Computed values

Compound  Case  Method  Remark  Valence band maximum at 0.26 of the way from Γ to M relative to the upper vacuum level [eV]  Layer-projected weight of the valence band maximum (VBM) on layer 1 from the bottom [%]  Layer-projected weight of the valence band maximum (VBM) on layer 2 from the bottom [%]  Conduction band minimum at M relative to the top vacuum level [eV]  CBM weight on layer 1 from the bottom [%]  CBM weight on layer 2 from the bottom [%]
bilayer of α-In2Se3-type Al2Te3 (fourfold side up) on α-In2Se3-type Al2Te3 (fourfold side down) in AbBcA CaBbC stacking  site letters run upward through the stack, cations lowercase and anions uppercase  rev-vdW-DF2 with spin-orbit coupling  not checked against measurements  -4.347  50  50  -3.731  50  50